Simulation summary

At the rev-vdW-DF2 level, the N$_{\mathrm{Se}}$ defect (site 1 of 3) in MoTaSe$_3$Te (P3m1) (substitution level 1/12) shows a substitution energy E$_{sub}$ of -0.16 eV.